{"formula": "HfGeTe", "sg": "P4/nmm", "case": "r2SCAN-optimized geometry", "xc": "r²SCAN", "resistivity–mean free path product for transport along a, constant-λ approximation [×10⁻¹⁶ Ω m²]": 20.9, "resistivity–mean free path product for transport along c, constant-λ approximation [×10⁻¹⁶ Ω m²]": 252, "ratio λ/⟨σ⟩ of mean free path to direction-averaged conductivity (constant λ) [×10⁻¹⁶ Ω m²]": 30.1}
{"formula": "ScAu4", "sg": "I4/m", "case": "r2SCAN structure", "xc": "GGA-PBEsol", "resistivity–mean free path product for transport along a, constant-λ approximation [×10⁻¹⁶ Ω m²]": 17.0, "resistivity–mean free path product for transport along c, constant-λ approximation [×10⁻¹⁶ Ω m²]": 16.9, "ratio λ/⟨σ⟩ of mean free path to direction-averaged conductivity (constant λ) [×10⁻¹⁶ Ω m²]": 16.9}
{"formula": "Ba2NiSi3 (barium nickel silicide)", "sg": "P-62m", "case": "r2SCAN-optimized geometry", "xc": "GGA-PBEsol", "resistivity–mean free path product for transport along a, constant-λ approximation [×10⁻¹⁶ Ω m²]": 56.4, "resistivity–mean free path product for transport along c, constant-λ approximation [×10⁻¹⁶ Ω m²]": 13.7, "ratio λ/⟨σ⟩ of mean free path to direction-averaged conductivity (constant λ) [×10⁻¹⁶ Ω m²]": 27.7}
{"formula": "HfCuGe2", "sg": "P4/nmm", "case": "r2SCAN structure", "xc": "GGA-PBEsol", "resistivity–mean free path product for transport along a, constant-λ approximation [×10⁻¹⁶ Ω m²]": 12.1, "resistivity–mean free path product for transport along c, constant-λ approximation [×10⁻¹⁶ Ω m²]": 20.4, "ratio λ/⟨σ⟩ of mean free path to direction-averaged conductivity (constant λ) [×10⁻¹⁶ Ω m²]": 14.0}
{"formula": "B2 LuMg", "sg": "Pm-3m", "case": "r2SCAN structure", "xc": "GGA-PBEsol", "ρ₀ × λ, isotropic constant electron mean free path [×10⁻¹⁶ Ω m²]": 10.5}
{"formula": "MgAlSi (magnesium aluminum silicide)", "sg": "Pnma", "xc": "r²SCAN", "remark": "not checked against measurements", "resistivity–mean free path product for transport along a, constant-λ approximation [×10⁻¹⁶ Ω m²]": 38.3, "ρ₀λ product along b (constant mean free path approximation) [×10⁻¹⁶ Ω m²]": 10.1, "resistivity–mean free path product for transport along c, constant-λ approximation [×10⁻¹⁶ Ω m²]": 12.9, "orientation-averaged ρ₀λ figure of merit in the constant-mean-free-path approximation [×10⁻¹⁶ Ω m²]": 14.8}
{"formula": "LuPt2Si2 (lutetium platinum silicide)", "sg": "I4/mmm", "case": "r2SCAN-optimized geometry", "xc": "HSE", "resistivity–mean free path product for transport along a, constant-λ approximation [×10⁻¹⁶ Ω m²]": 13.0, "resistivity–mean free path product for transport along c, constant-λ approximation [×10⁻¹⁶ Ω m²]": 9.00, "ratio λ/⟨σ⟩ of mean free path to direction-averaged conductivity (constant λ) [×10⁻¹⁶ Ω m²]": 11.3}
{"formula": "CsC8 (cesium carbide)", "sg": "P6/mmm", "case": "r2SCAN-optimized geometry", "xc": "r2SCAN with spin–orbit coupling", "resistivity–mean free path product for transport along a, constant-λ approximation [×10⁻¹⁶ Ω m²]": 15.4, "resistivity–mean free path product for transport along c, constant-λ approximation [×10⁻¹⁶ Ω m²]": 177, "ratio λ/⟨σ⟩ of mean free path to direction-averaged conductivity (constant λ) [×10⁻¹⁶ Ω m²]": 22.1}
{"formula": "LuCu2Si2", "sg": "I4/mmm", "case": "r2SCAN structure", "xc": "LAK", "resistivity–mean free path product for transport along a, constant-λ approximation [×10⁻¹⁶ Ω m²]": 18.2, "resistivity–mean free path product for transport along c, constant-λ approximation [×10⁻¹⁶ Ω m²]": 18.9, "ratio λ/⟨σ⟩ of mean free path to direction-averaged conductivity (constant λ) [×10⁻¹⁶ Ω m²]": 18.5}
{"formula": "CaAuBi", "sg": "F-43m", "case": "r2SCAN structure", "xc": "HSE", "remark": "without dispersion, so weakly bound layers or chains may lie too far apart; its Fermi surface is small, so slight doping could change this greatly", "ρ₀ × λ, isotropic constant electron mean free path [×10⁻¹⁶ Ω m²]": 184}
{"formula": "MoAs2 (molybdenum arsenide)", "sg": "C2/m", "case": "r2SCAN-relaxed structure, b < c < a", "xc": "r2SCAN with spin–orbit coupling", "ratio λ/⟨σ⟩ of mean free path to direction-averaged conductivity (constant λ) [×10⁻¹⁶ Ω m²]": 27.3}
{"formula": "half-Heusler MgCuSn", "xc": "GGA-PBEsol", "remark": "not checked against measurements", "ρ₀ × λ, isotropic constant electron mean free path [×10⁻¹⁶ Ω m²]": 10.6}
{"formula": "Li2RhGa intermetallic", "sg": "F-43m", "xc": "r²SCAN", "remark": "not checked against measurements", "ρ₀ × λ, isotropic constant electron mean free path [×10⁻¹⁶ Ω m²]": 9.55}
{"formula": "Nb5Sb4", "sg": "I4/m", "case": "r2SCAN structure", "xc": "GGA-PBEsol", "resistivity–mean free path product for transport along a, constant-λ approximation [×10⁻¹⁶ Ω m²]": 27.3, "resistivity–mean free path product for transport along c, constant-λ approximation [×10⁻¹⁶ Ω m²]": 19.8, "ratio λ/⟨σ⟩ of mean free path to direction-averaged conductivity (constant λ) [×10⁻¹⁶ Ω m²]": 24.2}
{"formula": "Zr5CdPb3 intermetallic", "sg": "P63/mcm", "case": "r2SCAN-optimized geometry", "xc": "r2SCAN with spin–orbit coupling", "resistivity–mean free path product for transport along a, constant-λ approximation [×10⁻¹⁶ Ω m²]": 50.0, "resistivity–mean free path product for transport along c, constant-λ approximation [×10⁻¹⁶ Ω m²]": 11.9, "ratio λ/⟨σ⟩ of mean free path to direction-averaged conductivity (constant λ) [×10⁻¹⁶ Ω m²]": 24.2}
{"formula": "NiCuSb2", "sg": "P-3m1", "xc": "RPBE", "remark": "not checked against measurements", "resistivity–mean free path product for transport along a, constant-λ approximation [×10⁻¹⁶ Ω m²]": 10.4, "resistivity–mean free path product for transport along c, constant-λ approximation [×10⁻¹⁶ Ω m²]": 16.6, "orientation-averaged ρ₀λ figure of merit in the constant-mean-free-path approximation [×10⁻¹⁶ Ω m²]": 11.9}
{"formula": "ZrBr (zirconium bromide)", "sg": "R-3m", "case": "r2SCAN-optimized geometry", "xc": "GGA-PBEsol", "remark": "without dispersion, so weakly bound layers or chains may lie too far apart; its Fermi surface is small, so slight doping could change this greatly; it has a gap, or nearly one, in some functional, so may be no metal", "resistivity–mean free path product for transport along a, constant-λ approximation [×10⁻¹⁶ Ω m²]": 137, "resistivity–mean free path product for transport along c, constant-λ approximation [×10⁻¹⁶ Ω m²]": 11100, "ratio λ/⟨σ⟩ of mean free path to direction-averaged conductivity (constant λ) [×10⁻¹⁶ Ω m²]": 205}
{"formula": "YZnSn2", "sg": "P4/nmm", "case": "r2SCAN structure", "xc": "HSE", "resistivity–mean free path product for transport along a, constant-λ approximation [×10⁻¹⁶ Ω m²]": 13.0, "resistivity–mean free path product for transport along c, constant-λ approximation [×10⁻¹⁶ Ω m²]": 24.0, "ratio λ/⟨σ⟩ of mean free path to direction-averaged conductivity (constant λ) [×10⁻¹⁶ Ω m²]": 15.4}
{"formula": "Y2ReC2 (yttrium rhenium carbide)", "sg": "Pnma", "case": "r²SCAN meta-GGA geometry, axes labelled c, a, b from longest to shortest", "xc": "HSE", "resistivity–mean free path product for transport along a, constant-λ approximation [×10⁻¹⁶ Ω m²]": 19.8, "ρ₀λ product along b (constant mean free path approximation) [×10⁻¹⁶ Ω m²]": 26.4, "resistivity–mean free path product for transport along c, constant-λ approximation [×10⁻¹⁶ Ω m²]": 43.3, "ratio λ/⟨σ⟩ of mean free path to direction-averaged conductivity (constant λ) [×10⁻¹⁶ Ω m²]": 26.9}
{"formula": "lacunar spinel GaNb4S8", "case": "r2SCAN-optimized geometry", "xc": "HSE", "ρ₀ × λ, isotropic constant electron mean free path [×10⁻¹⁶ Ω m²]": 43.1}
{"formula": "ZrPtGa intermetallic", "sg": "P-62m", "case": "r2SCAN-optimized geometry", "xc": "HSE", "resistivity–mean free path product for transport along a, constant-λ approximation [×10⁻¹⁶ Ω m²]": 552, "resistivity–mean free path product for transport along c, constant-λ approximation [×10⁻¹⁶ Ω m²]": 9.63, "ratio λ/⟨σ⟩ of mean free path to direction-averaged conductivity (constant λ) [×10⁻¹⁶ Ω m²]": 27.9}
{"formula": "L21 Ni2CuSb", "case": "r2SCAN-optimized geometry", "xc": "r2SCAN with spin–orbit coupling", "remark": "the lattice has imaginary phonons at 295 K in one or more functionals", "ρ₀ × λ, isotropic constant electron mean free path [×10⁻¹⁶ Ω m²]": 7.62}
{"formula": "Li2Ca2Ta3O10 (lithium calcium tantalum oxide)", "sg": "I4/mmm", "case": "r2SCAN-optimized geometry", "xc": "HSE", "resistivity–mean free path product for transport along a, constant-λ approximation [×10⁻¹⁶ Ω m²]": 30.8, "resistivity–mean free path product for transport along c, constant-λ approximation [×10⁻¹⁶ Ω m²]": 25500, "ratio λ/⟨σ⟩ of mean free path to direction-averaged conductivity (constant λ) [×10⁻¹⁶ Ω m²]": 46.2}
{"formula": "Lu5Sn3 intermetallic", "sg": "P63/mcm", "case": "r2SCAN-optimized geometry", "xc": "r²SCAN", "resistivity–mean free path product for transport along a, constant-λ approximation [×10⁻¹⁶ Ω m²]": 43.4, "resistivity–mean free path product for transport along c, constant-λ approximation [×10⁻¹⁶ Ω m²]": 31.5, "ratio λ/⟨σ⟩ of mean free path to direction-averaged conductivity (constant λ) [×10⁻¹⁶ Ω m²]": 38.6}
{"formula": "beta-MgAgSb", "case": "r2SCAN-optimized geometry", "xc": "r2SCAN with spin–orbit coupling", "resistivity–mean free path product for transport along a, constant-λ approximation [×10⁻¹⁶ Ω m²]": 69.3, "resistivity–mean free path product for transport along c, constant-λ approximation [×10⁻¹⁶ Ω m²]": 78.0, "ratio λ/⟨σ⟩ of mean free path to direction-averaged conductivity (constant λ) [×10⁻¹⁶ Ω m²]": 72.0}
{"formula": "Heusler ScPd2In", "sg": "Fm-3m", "case": "r2SCAN structure", "xc": "GGA-PBEsol", "remark": "the lattice has imaginary phonons at 295 K in one or more functionals", "ρ₀ × λ, isotropic constant electron mean free path [×10⁻¹⁶ Ω m²]": 9.98}
{"formula": "HfMoGe (hafnium molybdenum germanide)", "sg": "Pnma", "case": "r²SCAN meta-GGA geometry, axes labelled c, a, b from longest to shortest", "xc": "r2SCAN with spin–orbit coupling", "resistivity–mean free path product for transport along a, constant-λ approximation [×10⁻¹⁶ Ω m²]": 23.5, "ρ₀λ product along b (constant mean free path approximation) [×10⁻¹⁶ Ω m²]": 29.3, "resistivity–mean free path product for transport along c, constant-λ approximation [×10⁻¹⁶ Ω m²]": 23.4, "ratio λ/⟨σ⟩ of mean free path to direction-averaged conductivity (constant λ) [×10⁻¹⁶ Ω m²]": 25.1}
{"formula": "LuPtP (lutetium platinum phosphide)", "sg": "P-6m2", "case": "r2SCAN-optimized geometry", "xc": "GGA-PBEsol", "remark": "the lattice has imaginary phonons at 295 K in one or more functionals", "resistivity–mean free path product for transport along a, constant-λ approximation [×10⁻¹⁶ Ω m²]": 17.3, "resistivity–mean free path product for transport along c, constant-λ approximation [×10⁻¹⁶ Ω m²]": 13.2, "ratio λ/⟨σ⟩ of mean free path to direction-averaged conductivity (constant λ) [×10⁻¹⁶ Ω m²]": 15.7}
{"formula": "LuNi4B (lutetium nickel boride)", "sg": "P6/mmm", "case": "r2SCAN-optimized geometry", "xc": "r2SCAN with spin–orbit coupling", "resistivity–mean free path product for transport along a, constant-λ approximation [×10⁻¹⁶ Ω m²]": 22.8, "resistivity–mean free path product for transport along c, constant-λ approximation [×10⁻¹⁶ Ω m²]": 8.97, "ratio λ/⟨σ⟩ of mean free path to direction-averaged conductivity (constant λ) [×10⁻¹⁶ Ω m²]": 15.1}
{"formula": "Cu4Al intermetallic", "sg": "P213", "case": "r2SCAN-optimized geometry", "xc": "GGA-PBEsol", "ρ₀ × λ, isotropic constant electron mean free path [×10⁻¹⁶ Ω m²]": 17.2}
{"formula": "SrZnSb2 (strontium zinc antimonide)", "sg": "Pnma", "case": "r2SCAN-relaxed structure, b < c < a", "xc": "GGA-PBEsol", "remark": "without dispersion, so weakly bound layers or chains may lie too far apart; its Fermi surface is small, so slight doping could change this greatly", "resistivity–mean free path product for transport along a, constant-λ approximation [×10⁻¹⁶ Ω m²]": 393, "ρ₀λ product along b (constant mean free path approximation) [×10⁻¹⁶ Ω m²]": 113, "resistivity–mean free path product for transport along c, constant-λ approximation [×10⁻¹⁶ Ω m²]": 249, "ratio λ/⟨σ⟩ of mean free path to direction-averaged conductivity (constant λ) [×10⁻¹⁶ Ω m²]": 195}
{"formula": "Y2Ru3Ge5 (yttrium ruthenium germanide)", "sg": "Ibam", "case": "r²SCAN meta-GGA geometry, axes labelled b, a, c from longest to shortest", "xc": "r²SCAN", "resistivity–mean free path product for transport along a, constant-λ approximation [×10⁻¹⁶ Ω m²]": 87.7, "ρ₀λ product along b (constant mean free path approximation) [×10⁻¹⁶ Ω m²]": 219, "resistivity–mean free path product for transport along c, constant-λ approximation [×10⁻¹⁶ Ω m²]": 52.5, "ratio λ/⟨σ⟩ of mean free path to direction-averaged conductivity (constant λ) [×10⁻¹⁶ Ω m²]": 85.7}